At the DFT-r2SCAN level, orthorhombic Pb2PtCaO6 (space group #65) (pressure: 7.5 GPa) shows a longest distance from Pb to its first shell of neighbours of 2.198 Å and a change in volume of -4.959 %.
According to DFT-r2SCAN, orthorhombic PbO (space group #44) (ε_biax = -0.8% in the (001) plane) has a longest distance from Pb to its first shell of neighbours of 2.631 Å and a strain normal to the (001) plane of 1.245 %.